r²SCAN gives Mg$_2$Ca$_2$OF$_6$ (Fd$\bar{3}$m, cubic) a mass per unit volume of 3.18 g/cm³, an energy relative to competing phases of 65 meV atom⁻¹ and a cohesive energy (E$_{coh}$) of 5.26 eV atom⁻¹.
r2SCAN+U+rVV10 predicts that CrVF8 (P21) has a mass per unit volume of 3.29 g/cm³ and an energy relative to competing phases of 10 meV atom⁻¹.
r2SCAN+rVV10 predicts that InSn2Sb (Pmma) has a mass per unit volume of 5.58 g/cm³, an energy relative to competing phases of 92 meV atom⁻¹, a cohesive energy (E$_{coh}$) of 3.10 eV atom⁻¹ and a DOS at the Fermi level of 0.16 per eV per atom.
r²SCAN gives AlNi$_2$Ba (Pmmn, orthorhombic) a mass per unit volume of 5.50 g/cm³, an energy relative to competing phases of 106 meV atom⁻¹, a cohesive energy (E$_{coh}$) of 4.01 eV atom⁻¹ and a DOS at the Fermi level of 0.43 per eV per atom.